First-principles data

(11-20) rhombohedral Hf3N4Zr surface (space group R-3m), film 6.4 angstroms in thickness by DFT-PBE => N(E) within ~0.2 eV of E_F 0.480 states/eV per atom
monoclinic HfS2Se2Ti (space group Pm), sheet, 1 layer thick by WC (remark: doubtful) => N(E) within ~0.2 eV of E_F 0.100 states/eV per atom